DFT results

Be₂CdZnS₄ [P3m1, trigonal] by GAM -> bulk modulus B 67 GPa
CaMgGa₂Al [I4̄m2, tetragonal] by DFT-PBEsol -> bulk modulus B 57 GPa
CuNiP [F-43m] by SOGGA -> bulk modulus B 178 GPa
Nb₄Ta₃Mo₂ [P3̄m1, trigonal] by DFT-PBEsol -> bulk modulus B 210 GPa
BaZrSi₂O₇ [C2, monoclinic] by MACE-MPA-0 (machine-learned potential) -> bulk modulus B 131 GPa
MgBe₃Se₃Te [Pmm2, orthorhombic] by DFT-PBEsol -> bulk modulus B 65 GPa
NbOsP [F-43m] by MACE-MPA-0 (machine-learned potential) -> bulk modulus B 226 GPa
NiSbO₂ [C222₁, orthorhombic] by DFT-PBEsol -> bulk modulus B 85 GPa